Within r2SCAN+rVV10, Bi_2 cluster on the clean α-Al2O3(0001) surface (lowest-energy flat-lying configuration) (remark: the flat form isn't level) is found to have a d_min(Bi-Bi) in the cluster of 2.76 angstrom, a nearest-neighbor distance to a surface O atom of 2.32 angstrom, an overall charge state of the cluster from Bader charge analysis of 0.04 e, a net Hirshfeld spin moment of the cluster of 0.0 μB and an adhesion energy relative to the free cluster frozen in its supported geometry (positive = bound) of 1.43 eV.
Within harmonic transition-state theory on optB88-vdW//rev-vdW-DF2, the reaction NH2* → NH* + H* on Ru/Si-terminated CsCl-type RuSi(110) (remark: the same calculation in rev-vdW-DF2 missed its lab check on barriers) is found to have a base-10 logarithm of the forward reaction rate constant in s⁻¹ at 200 °C of 2.9, a base-10 logarithm of the forward reaction rate constant in s⁻¹ at 300 °C of 4.7, a base-10 logarithm of the forward reaction rate constant in s⁻¹ at 400 °C of 6.0 and a log10 of the reverse reaction rate per site in s⁻¹ at unit coverages and 300 °C of 3.7.
Within HSE06 hybrid DFT, the V_O-N_O complex in Ga1 In1 O4 Zn1 [P2/m] (no cation disorder, O site with first shell of 2 Ga + 2 Zn at mean distance 1.99 Å and O site with first shell of 2 Ga + 2 Zn at mean distance 1.99 Å, net spin moment 1 μB in charge state +2 and 0 μB in charge state +1, charge state +2 being a metastable configuration) (remark: the pair isn't bound at some charges; such barriers missed their lab check, and real ones can be far lower) is found to have a classical electron capture barrier at charge +2 from the configuration coordinate diagram of 0.47 eV, a Marcus-theory energy barrier to electron capture, initial charge +2 of 0.64 eV, a height of the crossing point above the initial-state minimum in the configuration coordinate diagram, hole capture at q = +1 of 0.03 eV and a hole capture barrier from Marcus theory (initial charge state +1) of 0.04 eV.
Within RPBE//rev-vdW-DF2, CCHCHCHC adsorbate on Mo5Si3(110), Si-terminated (remark: the same calculation in rev-vdW-DF2 missed its lab check) is found to have a formation energy relative to CH4(g) and H2(g) of 7.25 eV.
The reaction B-C + NH3 → B-NH2 + H-C of one molecule with one B-C bond in SiBCN (amorphous, 8 at% H, model formula Si28B24N54C8H10) (at one representative 1.62 Å B–C bond, attacked B coordinated by 2 N and 1 C, leaving C by 3 B and 1 Si at 104°, 113° and 133° to that bond) was studied in transition-state theory on r2SCAN+rVV10 (remark: not checked against measurements; the glass is a bond-switching model; other bonds change too; this glass's gap and easiest reactions may be those of defects; may be several orders of magnitude too high; no tunnelling or back reaction), where its lg r at 25 °C (reaction frequency r per bond in s⁻¹, gas uptake equilibrated at 1 bar) equals -34.1.
Within r2SCAN+rVV10, Mg-doped tetragonal (P42/nmc) Hf0.5Zr0.5O2 with Mg on 3.12% of cation sites and compensating vacancies on 1.56% of O sites (in-plane cell vectors of the polar phase's (001) plane scaled by -3% biaxial strain, own orientation of lowest energy, one special quasi-random Zr16Hf15MgO63 cell) is found to have a mass density of 8.276 g/cc and an effective polar phonon frequency of 216 1/cm.
the gas-phase reaction SnMe3(dmp) → SnMe3 + dmp (dmp: 3-dimethylaminopropyl) was studied in a collision-limit estimate on ωB97M(2)//PBE0-D3(BJ) (remark: not checked against measurements), where its maximum possible log10 k∞ at 200 °C, k∞ in s⁻¹ equals -11.7, its maximum possible log10 k∞ at 300 °C, k∞ in s⁻¹ equals -6.0 and its maximum possible log10 k∞ at 400 °C, k∞ in s⁻¹ equals -2.0.
Within DFT (PBEsol), an isolated Rh adatom on the bare MgO(100) surface (remark: the same calculation in r2SCAN+rVV10 missed its lab check on metal adatoms) is found to have an adatom binding energy relative to the free atom (negative = bound) of -1.972 eV.